First-principles data

PBEsol predicts that the Mn2P2Zr(100) surface in I4/mmm (3.8 Å film) has a net spin moment of 0.23 Bohr magnetons per atom. HSE06 predicts that the magnesium titanate(100) surface in P-1 (5.0 Å film) has an E_surf of 0.73 J m⁻². r2SCAN predicts that Al6MnTa6 in R-3m (remark: not the ground state) has a mean density of states in a window of roughly ±0.4 eV centred on EF of 0.535 states/eV per atom, a spin polarization around the Fermi energy of -20.97 % and a maximum atom-resolved spin moment of 3.092 μB. PBEsol predicts that the cesium hexafluorobromate(11-20) surface in R-3m (11.5 Å film) has an E_vac − E_VBM of 8.09 eV. r2SCAN predicts that W substituting for Sc (site 1 of 3) in Sc7P3 in P63mc (1 in 28) has a unit-cell edge length a of 8.919 Å, a cell length c of 5.650 Å, an average distance from the impurity site to the 3 nearest atoms of 2.620 Å and an atomic volume change ΔΩ/Ω0 of -1.670 %. OFR2 predicts that AgBaNaS4Sn in I-4 has a ΔHf of -1.09 eV atom⁻¹. HSE06 gives the Au3Mg2Ti(110) surface in P4/mmm (8.9 Å film) a calculated energy band gap of 0.00 eV. r2SCAN predicts that the PtTi4Zn(110) surface in P4/mmm (8.8 Å film) has a work function Φ of 4.23 eV. WC predicts that Al3N8Sc5 in R-3m has a calculated width of the largest electronic gap close to EF of 0.343 eV and a calculated HOMO-LUMO gap of 0.343 eV. HSE06 predicts that a neutral missing Te atom (v_Te) in SSnTe in Imma (36-atom cell) has a mean density of states in a window of roughly ±0.4 eV centred on EF of 0.175 states/eV per atom. LDA predicts that a neutral missing Li atom (v_Li) (site 2 of 2) in Cl8CrLi5 in Cmmm (28-atom cell) has a total spin moment ms of the cell of 5 μB and a maximum atom-resolved spin moment of 2.502 μB. TM predicts that the Au2Ba3Ge4(110) surface in C2/m (8.3 Å film) has a mean density of states in a window of roughly ±0.2 eV centred on EF of 0.632 states/eV per atom. HSE06 gives CrCsH6MgRb in P3m1 a ΔHf of -0.23 eV atom⁻¹. r2SCAN+rVV10 gives a neutral missing C atom (Va_C) (next to 2 Al, 1 Ti and 3 V) in AlC4TiV2 in P-1 (32-atom cell, from the pure elements) a defect formation enthalpy ΔHf of -0.23 eV. HSE12s predicts that the Au3Y4Zn(110) surface in P4/mmm (5.0 Å film) (remark: doubtful: it includes the strain energy of another functional's geometry) has an E_surf of 1.10 J m⁻². HSE06 gives Ba4O12Sc2SnTa in I4/mmm a ΔHf of -2.90 eV atom⁻¹. HSE06+D3(BJ) predicts that a sheet of VSn2S5Se in Cm (1 layer) (remark: doubtful) has a conduction band minimum below the vacuum level of 6.13 eV. PBEsol gives Mn substituting for Ir (next to 6 Al, 2 Ir and 3 Ta) in TaIrAl in P-62m (1 in 9) a mean density of states in a window of roughly ±0.4 eV centred on EF of 0.405 states/eV per atom. PBEsol predicts that a two-dimensional structure of Sb2Sc2Se3Te3 (remark: doubtful) has a conduction band minimum below the vacuum level of 4.11 eV. HSE06 gives a substitutional Hf impurity at the Zr site (Hf_Zr) in InPtZr6 in Pm-3 (1 in 24) a mean density of states in a window of roughly ±0.4 eV centred on EF of 0.745 states/eV per atom. PBEsol gives the Fe3N2(001) surface in Pnma (5.5 Å film) a net spin moment of 1.20 Bohr magnetons per atom. HSE06 predicts that GePdZr in Pnma has a calculated energy band gap of 0.00 eV. r2SCAN+rVV10 gives Ni4AgAl5 in P4/mmm a ΔHf of -0.54 eV atom⁻¹. HSE12s gives a substitutional N impurity at the O site (N_O) (site 1 of 3) in Ca2Co3O8 in C2/m (1 in 16) a mean density of states in a window of roughly ±0.4 eV centred on EF of 0.000 states/eV per atom, a total spin moment ms of the cell of 7 μB and a maximum atom-resolved spin moment of 1.068 μB. r2SCAN predicts that a neutral missing Ta atom (v_Ta) (site 1 of 5) in C2N3Ta5 in Cm (30-atom cell) has a mean radial displacement of the defect's first coordination shell (positive outward) of 0.161 Å and a largest atomic shift in the host crystal of 0.204 Å. SevenNet-l3i5 (machine-learned potential) gives CrHf3N4Ti in Cm a ΔHf of -1.34 eV atom⁻¹. r2SCAN+D3(BJ)-ATM predicts that the Au6BaGe(11-20) surface in R-3m (10.2 Å film) has a calculated energy band gap of 0.00 eV. LDA gives Ga2Mn2Sn in P-3m1 a mean density of states in a window of roughly ±0.2 eV centred on EF of 0.769 states/eV per atom, a spin polarization around the Fermi energy of -55.30 % and a maximum atom-resolved spin moment of 2.600 μB. PET-OMAD-S (machine-learned potential) gives the Al3CuTi4(11-20) surface in R3m (7.1 Å film) an E_surf of 1.70 J m⁻². PBEsol gives a neutral Ru antisite on the Zr site (Ru_Zr) (8-fold site) in GaRu4Zr3 in R-3m (32-atom cell) a mean density of states in a window of roughly ±0.4 eV centred on EF of 0.499 states/eV per atom. optPBE-vdW gives TaMoSe4 in Pm a mean density of states in a window of roughly ±0.2 eV centred on EF of 0.554 states/eV per atom. rev-vdW-DF2 gives a neutral Li-on-Zn antisite in half-Heusler LiZnAs in F-43m (48-atom cell) a calculated width of the largest electronic gap close to EF of 0.714 eV and a calculated HOMO-LUMO gap of 0.000 eV. In the lab, undoped LiZnAs (F-43m) shows a band gap of 1.51 eV.